MACE-MPA-0 (machine-learned potential) run on ordered Sc0.5In0.5N [R-3m], +2.4% biaxial strain in the (10-10) plane finished: E(ε) − E(0) = 12.26 meV/atom, mean biaxial stress (tension positive) = 6.388 GPa
HSEsol run on K2S [Fm-3m] finished: theoretical energy gap = 3.3 eV